First-principles data

Crystal & System & Method & Remark & Result \\
\hline
hydroxylated monoclinic ZrO$_{2}$(-111) facet bearing 4.5 bridging OH groups per square nanometer & reaction C6H11O* + H2 → C6H12O + H* at a full inhibitor layer of 3-hexyne (bound by hexyne + H* → C6H11*; 3.0 per nm²), A = 1.33 nm² per cell & r²SCAN+rVV10 & - & transition-state Bader charge of the reacting O atom -1.21 e; transition-state Bader charge of the reacting C atom -0.13 e \\
gaseous Nb(OH)3 & name: trihydroxoniobium & ωB97M-V//ωB97X-D3(BJ) & not checked against measurements; a ground state's spin is unsure & vertical ionization potential 6.44 eV; ionization energy (adiabatic) 6.37 eV; AEA 0.28 eV \\
single Mn atom on freestanding pristine monolayer ZrS$_{2}$ in the 1T phase & - & rev-vdW-DF2 on r²SCAN+rVV10 geometries & not checked against measurements & through-sheet diffusion barrier from where the atom lands 2.55 eV \\
aqueous cleavage of the Si-O bond of Si(OH)2F-OSiH3 (a cluster model of SiO2) by water (helped by NH4⁺) & 3 extra explicit H2O, [etchant] = 1 M, associative pathway & ωB97M-V/SMD//B3LYP-D4 & this method missed its lab check; the change with temperature is unreliable & Gibbs free energy barrier at 80 °C (largest rise from the reactants or any preceding minimum) 69.6 kJ/mol; per-bond log10 TST rate (rate in s⁻¹) for 1 M etchant at T = 80 °C 2.6 \\